Task: estimate the r²SCAN+rVV10 result for the reaction O-H* + SiMe3(NEt2) → O-SiMe3* + HNEt2 (first ligand exchange) on amorphous SiO2 surface bearing 4.1 OH groups per nm² (in-plane supercell area 1.45 nm²) (remark: this method missed its lab check on barriers; a higher saddle may lie on the way; one patch of a glass that a learned potential made; the reference surface relaxed to a lower form; the saddle covers only a later part of the step).
Answer: ΔE‡ (from the start of the path) 0.61 eV, TS energy vs. separated reactants -0.66 eV, E_a,rev (from adsorbed products) 0.91 eV and max(E_j − E_i) over all states i and later states j of the reaction path, including the desorbed state 0.61 eV